{"formula": "oxygen vacancy in amorphous mixed In–Ga oxide, metal ratio In:Ga = 1:1", "case": "180-atom sample no. 1", "xc": "HISS + transition-state theory with r2SCAN prefactors", "remark": "a learned potential made the glass; not checked against measurements", "log10 of the defect's diffusivity in cm²/s (at 100 °C, Fermi level at the conduction band minimum, with trapping at charge 0)": -24.7, "log10 of the defect's diffusivity in cm²/s (at 200 °C, Fermi level at the conduction band minimum, with trapping at charge 0)": -20.1}
{"formula": "H interstitial in amorphous In-Ga-Zn-O (In:Ga:Zn = 2:1:2)", "case": "mean over samples", "xc": "DD-PBE0 + transition-state theory with r2SCAN prefactors", "remark": "a learned potential made the glass; the activation energy is too high, to judge by measurements", "log10 of the defect's diffusivity in cm²/s (at 100 °C, Fermi level at the conduction band minimum, with trapping at charge -1)": -18.2}